Computed values

compound	functional	result
Fe(110) on CaWO4(001) (scheelite structure)	r2SCAN+rVV10	spacing 1.63 Å
I4/mcm W5Si3(110) on Fm-3m Ca(111), fit 2	r2SCAN+rVV10	work of separation 2.40 J/m²; shortest distance across 2.80 Å; contact potential 1.55 eV